Simulation summary

Formula	Method	Remark	Energy difference between the substitutional S–vacancy pair on Ag sites and the most stable state of S there [eV]
GB diffusion of S in the Σ5 (210)[001] symmetric tilt GB of fcc Ag	PBEsol	the same calculation in r2SCAN missed its lab check; may depend on the cell's width	0.12